Computed values

1. beta-W-type Nb3In, (221) surface plane: r2SCAN meta-GGA E_surf 2.08 J m-2
2. BaLa2MnO6 (space group Cm): r²SCAN+U mean atomic volume 15.9 Å3/atom
3. Cs3SmSb2 (space group Ibam): HSE06 hybrid DFT (remark: 4f levels left out) calculated E_gap 1.43 eV
4. GeMo2N4 (space group Cmc21): r2SCAN meta-GGA mean atomic volume 10.8 Å3/atom
5. WSiO4 (space group C2/m): HSE06 hybrid DFT calculated lowest direct bandgap 1.80 eV, ρ 8.20 g/cm^3, energy relative to competing phases 132 meV/atom
6. Ba8CeSnIr4O24 (space group R-3m): r2SCAN meta-GGA formation energy from the elements -2.19 eV per atom
7. Sb2Te3 (space group R-3m), start: HSE06: G0W0@HSE06 with spin-orbit coupling classification margin from one-shot GW 0.06 eV, E_inv (G0W0, negative for inverted bands) -0.06 eV
8. CaNiIn2O5 (space group C2/m): r²SCAN+U ρ 6.33 g/cm^3, energy relative to competing phases 32 meV/atom